First-principles data

Compound & Symmetry & System & Theory & Surface energy per unit area [J m⁻²] \\
\hline
Nb9VO25 & I-4 & (100) surface & r2SCAN meta-GGA & 0.89 \\